DFT results

Crystal, Case, Theory, Remark, Result
a-HfO2/a-SiO2 between TiN(001) electrodes with 1.7 extra O atoms per nm², "Cl on O's site (2.4 Å into the amorphous HfO2 from the electrode's outer plane; nearest its centre are Cl at 0.0 Å, Hf at 2.4 Å and Hf at 2.5 Å) in a stack", PBEsol on r²SCAN geometries, "atoms' shifts narrowly missed their lab check; one small model of the interface; the stack has a lower, rebuilt form; includes a wider rearrangement of the stack", "defect-induced N 1s core-level binding-energy shift without final-state effects, for an individual atom 3.3 Å from the defect centre 0.08 eV; defect-induced O 1s core-level binding-energy shift without final-state effects, for an individual atom 3.4 Å from the defect centre 0.01 eV; defect-induced Ti 2p core-level binding-energy shift without final-state effects, for an individual atom 3.5 Å from the defect centre -0.02 eV; defect-induced Ti 2p core-level binding-energy shift without final-state effects, for an individual atom 3.6 Å from the defect centre 0.05 eV"
Si3N4 on the polar faces of Al0.25Ga0.75N, "N vacancy (charge 0; spin moment 1 μB; 3.7 Å into the amorphous Si3N4 from the interface at the N face (000-1) of Al0.25Ga0.75N; nearest its centre are Si at 1.1 Å, Si at 2.2 Å and Si at 2.3 Å) in a stack", PBEsol on HSE06 geometries, atoms' shifts narrowly missed their lab check; one small model of the interface; the carrier is trapped on other atoms nearby, "defect-induced N 1s core-level binding-energy shift without final-state effects, for an individual atom 3.4 Å from the defect centre -0.50 eV; initial-state N 1s core-level shift (CLS) in binding energy due to the defect for a single atom at 3.5 Å from its centre (lower in value of 2 inequivalent sites there) -0.46 eV; defect-induced initial-state N 1s binding-energy shift for one atom 3.5 Å from the defect center (higher-valued of 2 site types at that distance) -0.22 eV; defect-induced Si 2p core-level binding-energy shift without final-state effects, for an individual atom 3.6 Å from the defect centre -0.21 eV"